Computed values

formula, symmetry, case, functional, result
orthorhombic SnGe5Si2, #35, (001) plane strained biaxially by +3%, GFN1-xTB (tight binding), lowest optical phonon at the zone centre (negative if imaginary) 56.77 cm⁻¹
monoclinic YSc2In2N5, #8, -, r²SCAN, mean electronic relative permittivity 8.380; long-wavelength refractive index (mean over directions) 2.895